Computed values

When Cl diffusion along the bcc-Mo Σ13 (431)[-111] symmetrical tilt grain boundary is calculated with PBEsol (remark: the same calculation in r2SCAN missed its lab check), the segregation energy relative to the most stable site in bulk Mo (negative = favourable) is -1.50 eV.